| crystal | space group | case | functional | result |
|---|---|---|---|---|
| zincblende beryllium sulphide (110) | - | - | r2SCAN | ionisation energy 6.76 eV |
| KTi₆Sb₈ (0001) | P6/mmm | - | r2SCAN+rVV10 | E_vac − EF 3.38 eV |
| LiGdMgN₂ | P2/m | - | r2SCAN | compression modulus 126 GPa |
| Mg₂Ga₂Se₅ | P3̄m1 | - | r2SCAN+rVV10 | cell volume per atom 23.2 Å^3/atom |
| Ni2CuGaAl2 | P-3m1 | - | r2SCAN | ΔHf -0.44 eV atom⁻¹ |
| CsBa11Th4Au24Zn8 | P6/mmm | temperature: 1200 | PET-MAD, by classical dynamics at 300 K | linear expansion coefficient α at room temperature from uMLIP molecular dynamics 15.9 ppm/K |
| Ba₁₂Ga₃O₄ | Im3̄ | - | r2SCAN+rVV10 | calculated VBM–CBM gap 0.00 eV |
| Be₇O₆S | R3 | - | r2SCAN+rVV10 | cell volume per atom 7.8 Å^3/atom |
| Ca₃Cr₂Si₃O₁₂ | Ia3̄d | - | r2SCAN+U | calculated direct gap Eg^dir 3.76 eV |
| MnCo₂Al₄ | R3̄m | - | r2SCAN | net magnetization 0.00 μB/atom |
| Ca₇Cu₈NiO₁₆ | Pmm2 | - | r2SCAN+U | net magnetization 0.06 μB/atom |
| Ba₈O(O₂)₇ | C2/m | - | HSE06 | ΔHf -1.97 eV atom⁻¹ |